Calculated properties

We ran r2SCAN with HSE06 band edges on aluminum substituting for zinc (Al_Zn) in petedunnite (CaZnSi₂O₆) and found that its (+1/−1) charge transition level above the VBM is 5.57 eV and its (+1/−1) charge transition level below the CBM is 0.61 eV.
We ran hybrid DFT (HSE06) on chlorine substituting for oxygen (Cl_O) in Y₆TeO₁₂ [R3̄] (at (0.04, 0.18, 0.89), Wyckoff 18f) and found that its (+1/−1) charge transition level above the VBM is 3.00 eV and its (+1/−1) charge transition level below the CBM is 1.75 eV.
We ran DD-RSH-CAM on a hydrogen interstitial defect (Hᵢ) in ordered In₀.₅Al₀.₅As [R3m] and found that its (+1/−1) charge transition level above the VBM is 0.71 eV and its (+1/−1) charge transition level below the CBM is 0.82 eV.
When a nitrogen-on-chlorine antisite defect (N_Cl) in Sr₂(CN₂)Cl₂ [C2/m] is calculated with hybrid DFT (HSE06), the (+1/0) charge transition level above the VBM is 1.16 eV, the (+1/0) charge transition level below the CBM is 4.30 eV, the (0/−1) charge transition level above the VBM is 2.69 eV, the (0/−1) charge transition level below the CBM is 2.78 eV, the (−1/−2) charge transition level above the VBM is 3.56 eV and the (−1/−2) charge transition level below the CBM is 1.90 eV.
When a chlorine vacancy defect (Vac_Cl) in C₈H₁₃CdCl₂N₅O₄ [P1̄] (atomic position 2i: 0.49, 0.65, 0.1) is calculated with DD-RSH-CAM, the (+1/−1) charge transition level above the VBM is 4.10 eV and the (+1/−1) charge transition level below the CBM is 2.20 eV.
When sulfur substituting for fluorine (S_F) in LiTiF₅ [C2/c] (reduced coordinates (0, 0.93, 0.25), position 4e) is calculated with hybrid DFT (HSE06) (remark: further charges may be stable), the (+3/+1) charge transition level above the VBM is 3.62 eV, the (+3/+1) charge transition level below the CBM is 2.75 eV, the (+1/0) charge transition level above the VBM is 3.76 eV, the (+1/0) charge transition level below the CBM is 2.62 eV, the (0/−1) charge transition level above the VBM is 4.36 eV and the (0/−1) charge transition level below the CBM is 2.01 eV.
When a niobium-on-strontium antisite defect (Nb_Sr) in SrNb₂O₆ [P2₁/c] is calculated with hybrid DFT (HSE06) (remark: further charges may be stable), the (+3/+2) charge transition level above the VBM is 3.14 eV, the (+3/+2) charge transition level below the CBM is 1.39 eV, the (+2/+1) charge transition level above the VBM is 3.92 eV and the (+2/+1) charge transition level below the CBM is 0.61 eV.
We ran r2SCAN+rVV10 with HSE06 band edges on magnesium substituting for indium (Mg_In) in AgInTeSe [Cc] and found that its (0/−1) charge transition level above the VBM is 0.04 eV and its (0/−1) charge transition level below the CBM is 0.88 eV.
When lithium substituting for strontium (Li_Sr) in Sr₃GeO [Pnma] (on the 8d position, fractional coordinates 0.22, 0.03, 0.72) is calculated with hybrid DFT (HSE06), the (0/−1) charge transition level above the VBM is 0.00 eV and the (0/−1) charge transition level below the CBM is 0.73 eV.
When lithium substituting for strontium (Li_Sr) in Sr₂ZnN₂ [I4/mmm] is calculated with r2SCAN with HSE06 band edges, the (0/−1) charge transition level above the VBM is 0.06 eV and the (0/−1) charge transition level below the CBM is 1.61 eV.
We ran r2SCAN with HSE06 band edges on thulium substituting for strontium (Tm_Sr) in Sr₃Sc₂O₆ [I4/mmm] (Wyckoff position 2a (0, 0, 0)) (remark: 4f levels left out) and found that its (+1/0) charge transition level above the VBM is 4.01 eV and its (+1/0) charge transition level below the CBM is 0.03 eV.
When a holmium vacancy defect (Vac_Ho) in Ho₂Si₄CN₆ [P2₁/c] (reduced coordinates (0.17, 0.07, 0.91), position 4e) is calculated with hybrid DFT (HSE06) (remark: 4f levels left out), the (+2/+1) charge transition level above the VBM is 0.54 eV, the (+2/+1) charge transition level below the CBM is 3.88 eV, the (+1/−2) charge transition level above the VBM is 0.71 eV, the (+1/−2) charge transition level below the CBM is 3.71 eV, the (−2/−3) charge transition level above the VBM is 1.57 eV and the (−2/−3) charge transition level below the CBM is 2.86 eV.